* F at the Σ9 symmetric tilt GB in fcc Ir with boundary plane (114) and tilt axis [1-10], substituting for Ir, 3.19 solute atoms per nm²: PBEsol+SOC + Landauer transport (remark: the same calculation in r2SCAN missed its lab check on pure metals' clean boundaries; a lower structure may exist; may not be converged) solute contribution to the specific grain boundary resistance 0.158 fΩ m², specific resistance 0.742 fΩ m², electron reflection coefficient R (mean) 59.1 %, Landauer conductance per unit area 0.7966 ×10¹⁵ S/m²
* Ru(CH2CHCHCH2)(CO)3* → Ru(CH2CHCHCH2)(CO)2* + CO* on CH2CHCHCH2-precovered Ru(0001) (1.9 CH2CHCHCH2/nm²), 1.59 nm² cell: harmonic transition-state theory on optB88-vdW//rev-vdW-DF2 (remark: the same calculation in rev-vdW-DF2 missed its lab check on clean surfaces' barriers; a ligand is bound by another atom than usual; may be too fast, as any rise to the separated fragments isn't counted) log10 of the forward rate constant in s⁻¹ at 200 °C 9.9, log10 of the forward rate constant in s⁻¹ at 300 °C 10.5, log10 of the forward rate constant in s⁻¹ at 400 °C 11.0
* reconstructed m-HfO2(001) (initially bare) with 0.9 per nm² of O→2 Br substitutions, recoil ejection of Br from the surface, kick along the outward normal to the Br atom, which has 3 Br-Hf bonds to the surface and lies 0.69 Å below the highest atom, 1.06 nm² cell at 0 K: r2SCAN mean Br-Hf bond length between it and the substrate before the kick 3.05 Å, Bader partial charge on the recoil bromine atom before it is kicked -0.65 e, average Bader charge on the bonded Hf neighbours prior to recoil 2.52 e
* palladium adatom on gold (100): PBEsol (remark: the same calculation in r2SCAN+rVV10 missed its lab check on barriers) surface migration energy by the hopping mechanism, easiest direction 1.003 eV, adatom–surface atom exchange barrier, Eex 0.418 eV
* SiF3 adsorbed on Si-terminated MnP-type RhSi(011) (axes b < a < c) precovered with 15.2 Si per nm², 1.58 nm² cell: rev-vdW-DF2 (remark: this method missed its lab check on clean surfaces) E_f [HF(g)/SiH4(g)/H2(g) reference] -4.52 eV, change in E_ads with respect to the pristine surface (positive = less strongly bound) 0.28 eV
* isolated S atom on free-standing pristine single-layer 1H-MoS2, where it lands: HSE06-D3(BJ) on r2SCAN+rVV10 geometries computed electronic bandgap at the Gamma point (periodic sheet, 81 atoms) 2.12 eV
* aqueous-phase scission of the titanium–oxygen bond in Ti(OH)F2-OTi(OH)3 (a molecular model for TiO2) by HCl, 3 further explicit waters, etchant at 1 mol/L, its parts already together, an alternative to the lowest path found, a path on which the metal first binds the new group: ωB97M-V/SMD//B3LYP-D4 (remark: this method missed its lab check; the metal has fewer neighbors than in many solids, so may react far more easily than its film; the metal may hold too few waters; ωB97M-V's barriers on metals are below measured ones; forms with a further bridge, which can be much lower, were left out) effective activation Gibbs energy at 25 °C (maximum rise above the lowest preceding minimum, reactants included) 47.3 kJ/mol
* InAl3P4 (space group P-43m), Gd on In's site, an ordered alloy: r2SCAN nearest-neighbour distance dNN of Gd (neighbour: P), charge 0 2.68 Å, off-center displacement of Gd (charge state 0) 0.02 Å
* an As dangling bond (backed by two Ga and one As) with added NH2 near the interface of Al2O3 on As-terminated GaAs(001), 1.2 Å into the GaAs from interface 2, the lower As-terminated (001) face of GaAs against Al2O3: HSE06 (remark: one site in one model; one charge is only metastable; a lower structure may be missing; the passivant also bonds to other atoms; this method missed its lab check) defect transition level (0/-1) above EV of GaAs 1.29 eV, defect transition level (-1/-2) above EV of GaAs 1.33 eV
* extra F atom at an interstitial site in an amorphous ZrO2 stack between TiN(001) electrodes, O-enriched by 5.2 per nm², 2.4 Å from the electrode's outer plane at interface 1, 8.6×10¹³ per cm²: PBEsol (remark: one site in one model; only metastable here) electrons donated by the defect to the electrode (Bader) -0.39, fluorine Bader charge -0.71 e
* CH2NH2 adsorbed on Al-terminated D023-ZrAl3(110): r2SCAN+rVV10//rev-vdW-DF2 (remark: the same calculation in rev-vdW-DF2 missed its lab check) E_f [CH4(g)/NH3(g)/H2(g) reference] 0.10 eV
* MgZn7Se8 (space group F-43m), B on Mg's site, an ordered alloy: DD-RSH-CAM nearest-neighbour distance dNN of B (neighbour: Se), charge +1 2.11 Å, off-center displacement of B (charge state +1) 0.00 Å, nearest-neighbour distance dNN of B (neighbour: Se), charge -1 2.05 Å, off-center displacement of B (charge state -1) 1.26 Å
* Rh(acac)(CO)2 adsorbed on Rh(100), acac: acetylacetonate: optB88-vdW//rev-vdW-DF2 (remark: the same calculation in rev-vdW-DF2 missed its lab check) adsorption energy, with more negative values meaning stronger binding -4.00 eV, formation energy relative to Rh(s), CH4(g), H2O(g) and H2(g) 5.35 eV
* beta-Si3N4, C_Si, net spin 0 μB at charge 0 and 1 μB at charge -1: r2SCAN (remark: one charge is never the lowest (negative U); such energies were too low in their lab check) vertical defect-to-conduction-band transition energy, initial charge -1 2.94 eV, vertical transition energy for radiative hole capture, initial charge state -1 2.05 eV
* α-cristobalite SiO2(101) surface with 4.9 single silanol groups per nm², band of the scissor of NH2 bonded to Hf (one mode per cell) at the reacting site after the step O-HfBr3* + NH3 → O-HfBr2(NH2)* + HBr (earlier: HfBr4 binds at O-H and loses Br as HBr), 1.6 nm² cell: PBEsol (remark: such values missed their lab check in r2SCAN+rVV10; another conformer than in r2SCAN+rVV10; the product may have lower forms) harm. freq. 1463 cm-1
* HfH(NH2)Cl* → HfHCl* + NH2* on Hf/N-terminated HfN(100): RPBE//rev-vdW-DF2 forward activation barrier from the adsorbed reactant 1.17 eV
* Cu(111) surface, no adsorbates or surface termination groups, reaction SiH2* → SiH* + H* (further dissociation; following SiH4 → SiH3* + H* and then SiH3* → SiH2* + H*; the grafted Si is bonded to three Cu of the surface), 0.88 nm² cell: r2SCAN+rVV10 ZPE correction to the barrier -0.07 eV, ΔE_ZPE of the reaction -0.02 eV
* amorphous 3:2:1 indium-gallium-zinc oxide, O atom (bonded to 2 In, 1 Ga and 1 Zn; 2.72 Å from the defect) at interstitial H (charge -1; as H on metal; nearest metals In at 1.8 Å, In at 1.9 Å, Ga at 2.9 Å, Ga at 3.0 Å and Ga at 3.1 Å): r2SCAN (remark: such values missed their lab check; a learned potential made the glass; usually not the lowest form at this charge; includes a lasting rearrangement of the glass) ¹⁷O quadrupole coupling C_Q (eQV_zz/h) -2.62 MHz, quadrupolar asymmetry parameter ηQ 0.61
* non-crystalline In-Ga oxide of metal composition In:Ga = 3:1, O atom (neighbours Ga at 1.84 Å (which has 4 O), In at 2.09 Å (5 O), In at 2.30 Å (6 O)), defect-free, quenched sample 8, 1 eV broadening, energy scale calibrated to ZnO's measured peak: LAK with a full core hole on r2SCAN geometries (remark: such values missed their lab check; a learned potential made the glass) oxygen K-edge XAS onset (0.25 Mb cross-section threshold) 531.48 eV, normalized first moment of the O K-edge XAS spectrum over 528–548 eV 538.48 eV, 1st peak energy in O K-XANES (of 3 peaks) 533.5 eV, energy of the 2nd of 3 peaks in the O K-edge XANES 537.0 eV, position of the 3rd of 3 oxygen K-edge X-ray absorption peaks 539.9 eV
* non-crystalline In-Ga oxide of metal composition In:Ga = 1:5, H atom (neighbours Ga at 1.67 Å (which has 3 O), In at 1.93 Å (5 O); nearest O at 2.48 and 2.51 Å; H at 1.89 Å) at an O vacancy holding two H (charge 0; as two H on metals; the missing O was bonded to 1 In and 2 Ga; nearest metals Ga at 1.6 Å, Ga at 2.1 Å, In at 2.4 Å, Ga at 3.2 Å and Ga at 3.6 Å): LAK on r2SCAN geometries (remark: such values missed their lab check, which had only other elements; a learned potential made the glass) ²H quadrupole coupling C_Q (eQV_zz/h) 0.052 MHz, quadrupolar asymmetry parameter ηQ 0.86
* bare (10-10) face of GaN, C atom (bonded to H, 2 C and Ru; C-C 1.42 to 1.43 Å, C-Ru 2.13 Å; one of 7 alike) of intact adsorbed RuCp2, coverage 1.01 per nm²: HSE06 ΔSCF on r2SCAN+rVV10 geometries (remark: its lab check passed, but had no case like this; partly dissociated, with a bond stretched by over 18%) C 1s binding energy (referenced to the vacuum level of the adsorbate-free surface, calibrated to one measured line) 289.79 eV
* atomic Cl adsorbed on Si-terminated C54-TiSi2(111) precovered with 10.3 CH3 per nm², 1.36 nm² cell: rev-vdW-DF2 (remark: the surface itself rearranges; the layer rearranges into a higher form than its reference, and a lower one may exist; an adsorbed state may be short-lived; the layer has a lower arrangement that the search missed; may include a further rebuilding of the surface) d_min(Cl–Si), adsorbate Cl to surface Si 2.25 Å
* MoP (space group P-6m2), Ga in solid solution, rich limits set by the pure elements or spontaneous vacancies, ignoring other compounds: optB86b-vdW on r2SCAN geometries (remark: not checked against measurements) equilibrium activation energy for diffusion by the interstitial mechanism, relative to its most stable site (Mo-rich limit) 6.20 eV, equilibrium activation energy for diffusion by the interstitial mechanism, relative to its most stable site (P-rich limit) 4.83 eV
* aqueous HF etching of the Si–O bond in Si(C(CH3)3)(OH)2-OSiH3 together with H3O⁺, a cluster model of a low-κ film or silane monolayer, 3 further explicit waters, etchant at 1 mol/L, its parts already together, associative path: PBE0-D3(BJ)/SMD//B3LYP-D4 (remark: this method missed its lab check) Gibbs free energy of the reactant complex relative to the separated reactants at 25 °C 18.1 kJ/mol, free energy of TS1 with respect to the isolated reactants at 25 °C (Si–F formation with 3 H transfers) 79.0 kJ/mol, Gibbs free energy at 25 °C of adduct intermediate Int1 referenced to the infinitely separated reactants 43.6 kJ/mol, G_rel of the 2nd TS (H transfer, 25 °C, reference: reactants at infinite separation) 72.8 kJ/mol, Gibbs energy ΔG of the 2nd intermediate (addition complex) relative to the infinitely separated reactants at 25 °C 66.6 kJ/mol, ΔG(INT3, adduct) vs. separated reactants at 25 °C 59.3 kJ/mol
* tin substituting for molybdenum next to one hydrogen adatom in free-standing monolayer 2H-MoS2: r2SCAN+rVV10 (remark: such values missed their lab check) (0/+) level relative to the valence band maximum 0.19 eV, (0/+) level's depth below the conduction band minimum 1.58 eV, ε(+1/0) vs. vacuum -5.97 eV, (-/0) level relative to the valence band maximum 0.98 eV, (-/0) level's depth below the conduction band minimum 0.79 eV, ε(0/-1) vs. vacuum -5.18 eV
* F on O's site in amorphous InGaZnO4 of low density (4.75 g/cm³): r2SCAN (remark: a learned potential made the glass; not checked against measurements) standard deviation over sites of the Fermi level, counted upwards from the conduction band minimum, at which the ion takes two electrons and parts into a neutral O vacancy and a distant ion (charge +1) 0.22 eV
* diamond cubic Si (space group Fd-3m), Se_Si–Ga_Si pair, charge 0, spin 1/2, about C3v symmetry, nucleus: Si with 4 Si at 2.35 to 2.36 Å, 3.72 Å from the atom with the most spin, mean of 6 alike: HSE06 (remark: probably depends on the cell's size; the isotropic part lacks core polarization) isotropic hyperfine interaction with the ²⁹Si nucleus -15.8 MHz, axial spin-dipolar term b of the ²⁹Si A-tensor (A∥ = a_iso + 2b) -0.78 MHz
* aqueous cleavage of the Sn-O bond of Sn(OH)3-OIn(OH)2(H2O) (a cluster model of an oxide of In, Ga, Zn or Sn, such as IGZO or ITO) by acid hydrolysis with H3O⁺, 3 further explicit waters, etchant at 1 mol/L, hydrolysis: LC-ωPBE-D3(BJ)/SMD//B3LYP-D4 (remark: this method missed its lab check; includes the metal's uptake of water; the metal may hold too few waters; forms with a further bridge, which can be much lower, were left out) Gibbs free energy of the reactant complex relative to the separated reactants at 25 °C -119.3 kJ/mol, TS ΔG relative to infinitely separated reactants, Sn-O cleavage and H transfer, 25 °C -64.7 kJ/mol, Gibbs free energy of the product complex relative to the separated reactants at 25 °C -90.1 kJ/mol
* Ga substituting for As near the interface of Al2O3 with the cation-terminated In0.5Ga0.5As(001) surface, 2.6 Å into the In0.5Ga0.5As from interface 1, the upper cation-terminated (001) face of In0.5Ga0.5As against Al2O3, at a site bonded to 2 Ga + 2 In, Fermi level at the VBM of In0.5Ga0.5As, against α-Ga and grey As: HISS (remark: one site in one model; includes a wider rearrangement of the stack; a hybrid's energy for a metal is a doubtful reference; not checked against measurements) ΔHf (q = -1) 2.64 eV
* Si adatom on ZrSi2(130) (C49 phase, Si-terminated), ideal cut, lowest-energy termination: PBEsol (remark: the same calculation in r2SCAN missed its lab check on pure metals' adatoms; a lower path may exist; this ideal face wouldn't be stable in equilibrium) migration barrier along [001] 0.75 eV, activation energy for migration across [001] 1.15 eV, Em across [001] (from the lowest metastable state on the path) 1.15 eV
* hydroxylated monoclinic ZrO2(-111), with 2.3 terminal OH, 2.3 bridging OH and 2.3 H2O per nm², reaction O-H* + MoO2Cl2 → O-MoO2Cl* + HCl (first ligand exchange), 1.33 nm² cell: r2SCAN+rVV10 (remark: this method missed its lab check on barriers; other bonds change too; the saddle covers only part of the step; the saddle may be that of another motion) Ea (from the adsorbed state) 0.73 eV, transition-state energy relative to the separated reactants -1.45 eV, Eb,rev from an intermediate state 0.94 eV, overall kinetic barrier (largest E_later − E_earlier over all pairs of states, counting desorption) 1.05 eV
* clean (101) face of TiO2 in the anatase structure, F atom (bonded to Ti of the surface; F-surface Ti 1.95 Å) of reacted NF3 (split into NO (with O from the slab, with no bond to the surface) and 3 × F (on Ti)), coverage 0.86 per nm²: PBEsol ΔSCF on r2SCAN+rVV10 geometries (remark: its lab check passed, but had no case like this; other products may be lower; less sure, as electrons probably drifted into a level that the hole pulls down) F 1s binding energy (referenced to the vacuum level of the adsorbate-free surface, calibrated to one measured line) 689.80 eV